Computed values

r²SCAN gives the (211) face of orthorhombic YCrB4 (space group Pbam, No. 55) a surface energy of 2.55 J/m².

a fit to the RPA's screening (on r2SCAN's bands) gives rhombohedral ordered Mg0.5Zn0.5Te0.5S0.5 (space group R3m, No. 160) an inverse range of the screening of 1.17 Å⁻¹.

r²SCAN gives monoclinic Sc2AsSe (space group C2/m, No. 12) a density of 4.95 g/cm³, an energy above competing phases of 7 meV/atom, a cohesive energy of 5.12 eV/atom and a states at Fermi level of 0.41 per eV per atom.

r2SCAN, harmonic gives monoclinic Ca2BiScO6 (space group P2_1/c, No. 14) a lowest optical phonon at Γ (negative if imaginary) by r2SCAN of 86 cm⁻¹, a highest phonon at Γ without the LO shift by r2SCAN of 678 cm⁻¹, a lowest phonon among the waves that double the cell (negative if imaginary) by r2SCAN of 67 cm⁻¹, a most imaginary phonon (negative, or 0 if there is none) by r2SCAN of 0 cm⁻¹, a top of the phonon spectrum by r2SCAN of 686 cm⁻¹ and a mean phonon frequency by r2SCAN of 320 cm⁻¹.

HSE06 gives orthorhombic MgCd2O3 (space group Cmc2_1, No. 36) a net magnetic moment of 0.00 μB per atom.

r²SCAN predicts that the (110) face of tetragonal Y5BeS4 (space group I4/m, No. 87) has a surface energy of 0.92 J/m².

r²SCAN gives tetragonal In2MoO6 (space group P4_2/mnm, No. 136) a lattice thermal conductivity in its best direction at 300 K by the Boltzmann equation in r2SCAN of 8.04 W/(m K).

r2SCAN+D4 predicts that orthorhombic SiSe (space group Cmc2_1, No. 36) has a lattice thermal conductivity along a at 300 K by the Boltzmann equation in r2SCAN of 15.20 W/(m K), a lattice thermal conductivity along b at 300 K by the Boltzmann equation in r2SCAN of 1.16 W/(m K), a lattice thermal conductivity along c at 300 K by the Boltzmann equation in r2SCAN of 13.91 W/(m K), a share of the heat-carrying phonons' scattering that is by four-phonon collisions at 300 K by the Boltzmann equation in r2SCAN of 16.6 %, a free path beyond which half of the heat is carried at 300 K by the Boltzmann equation in r2SCAN of 22.6 nm and a mean lattice thermal conductivity with one isotope of each element at 300 K by the Boltzmann equation in r2SCAN of 10.45 W/(m K).

r²SCAN predicts that rhombohedral MgTi3N4 (space group R-3m, No. 166) has a shear modulus of 183 GPa and a Young's modulus of 443 GPa.

r2SCAN+rVV10 gives the (01-18) face of rhombohedral ordered Hg0.5Cd0.5Te (space group R3m, No. 160) a surface energy of 0.32 J/m².

r2SCAN+rVV10 predicts that hexagonal PdAgTl (space group P6_3/mmc, No. 194) has a bulk modulus of 113 GPa.

r²SCAN predicts that rhombohedral Ti2Co3Sn2 (space group R3m, No. 160) has a bulk modulus of 150 GPa.

a photodiode's simulation (drift-diffusion, with HSE06's gap and AMSET on r2SCAN's bands) gives 27R-SiC a photodiode bandwidth of 22.46 GHz, a bandwidth-efficiency product of 22.46 GHz, a saturation current density of 1435.52 A/cm² and a quantum efficiency at 193 nm of 100 %.

r²SCAN predicts that α-GaF3 has a lattice thermal conductivity along a at 300 K by the Boltzmann equation in r2SCAN of 10.00 W/(m K), a lattice thermal conductivity along b at 300 K by the Boltzmann equation in r2SCAN of 10.00 W/(m K), a lattice thermal conductivity along c at 300 K by the Boltzmann equation in r2SCAN of 15.35 W/(m K), a free path beyond which half of the heat is carried at 300 K by the Boltzmann equation in r2SCAN of 24.8 nm, a mean lattice thermal conductivity with one isotope of each element at 300 K by the Boltzmann equation in r2SCAN of 11.82 W/(m K) and a share of the heat-carrying phonons' scattering that is by four-phonon collisions at 300 K by the Boltzmann equation in r2SCAN of 7.1 %.

r²SCAN predicts that the (111) face of cubic V3Ga2N (space group P4_132, No. 213) has a surface energy of 1.97 J/m².

r²SCAN predicts that alpha-LiSiON has a bulk modulus of 112 GPa.

r²SCAN predicts that the (11-20) face of rhombohedral Ti7Al6 (space group R-3m, No. 166) has a work function of 4.35 eV.

r²SCAN predicts that the (111) surface of Co3CuN (space group Pm-3m) has a surface energy of 1.99 J/m².

Boltzmann equation in PBEsol gives Bi2Mg4O9 (space group P-3c1) (temperature: 300, grain: 20) a mean lattice thermal conductivity at 300 K by the Boltzmann equation in PBEsol of 7.41 W/(m K), a lattice thermal conductivity in its worst direction at 300 K by the Boltzmann equation in PBEsol of 6.90 W/(m K), a ratio of the best direction's lattice thermal conductivity to the worst's at 300 K by the Boltzmann equation in PBEsol of 1.22, a mean width of the phonons, as a share of their frequency, at 300 K by the Boltzmann equation in PBEsol of 1.42 %, a share of the lattice thermal conductivity that is tunnelling between modes at 300 K by the Boltzmann equation in PBEsol of 5.11 % and a mean lattice thermal conductivity in grains of 20 nm at 300 K by the Boltzmann equation in PBEsol of 2.15 W/(m K).

DD-r2SCANH gives orthorhombic ScB3O6 (space group Ibam, No. 72) an excess of the least direct gap over the band gap by DD-r2SCANH of 0.00 eV.

r²SCAN predicts that Hg2TeO5 (space group Pna21) has a density of 9.25 g/cm³, an energy above competing phases of 10 meV/atom and a cohesive energy of 2.92 eV/atom.

r2SCAN+D4 predicts that Ge(NH2)2F2 (space group C2/m) has a volume of 8.1 Å³ per atom.

HSE06 gives orthorhombic LuAgSe2 (space group P2_12_12_1, No. 19) a calculated least direct gap of 2.12 eV, a density of 7.54 g/cm³ and an energy above competing phases of -6 meV/atom. When it is measured, the density is 7.64 g/cm³ (orthorhombic, AgErSe2 type, X-ray density).

r2SCAN+rVV10 gives the (31-1) face of monoclinic CaSc2Te4 (space group C2/m, No. 12) a surface energy of 0.46 J/m².

r2SCAN+U with independent particles and r2SCAN+U's gap, at long wavelengths gives trigonal Ca2VO3 (space group P-3m1, No. 164) (gap: own, wavelength: 413, thickness: 200) a long-wave refractive index by independent particles of 2.10 and a long-wave birefringence by independent particles of 0.075.

r2SCAN+rVV10 gives CsHg2Br4 (space group P-1) a formation energy of -0.95 eV per atom.

r2SCAN+rVV10 predicts that monoclinic Sr2DyTaO6 (space group P2_1/c, No. 14) has a static dielectric constant of 25.7. Experiment gives SrDy0.5Ta0.5O3 (alloy) a static permittivity of 28 (ceramic, microwave frequency).

Boltzmann equation in r2SCAN gives tetragonal ordered AlSb0.5P0.5 (space group I-42d, No. 122) a share of the lattice thermal conductivity that is tunnelling between modes at 300 K by the Boltzmann equation in r2SCAN of 0.49 %, a ratio of the best direction's lattice thermal conductivity to the worst's at 300 K by the Boltzmann equation in r2SCAN of 1.08, a lattice thermal conductivity in its worst direction at 300 K by the Boltzmann equation in r2SCAN of 29.73 W/(m K), a mean width of the phonons, as a share of their frequency, at 300 K by the Boltzmann equation in r2SCAN of 0.40 % and a mean lattice thermal conductivity in r2SCAN at 300 K of 31.29 W/(m K).

phonons at Γ and the response to a field (r2SCAN+rVV10) gives tetragonal CuGa2AsTe2 (space group I-4m2, No. 119) a static permittivity, as AMSET was given it of 14.2 and a polar phonon's effective energy of 28 meV.

HSE06 gives rhombohedral ZnInAsS (space group R3m, No. 160) a calculated band gap of 0.90 eV.

r2SCAN+D4 gives orthorhombic GeS (space group Cmcm, No. 63) a bulk modulus of 26 GPa. Experimentally, GeS (alpha-SnS type, Pnma) has a bulk modulus of 40.7 GPa.

r2SCAN+rVV10 gives Ag5SbS4 (space group Cc) a net magnetic moment of 0.00 μB per atom.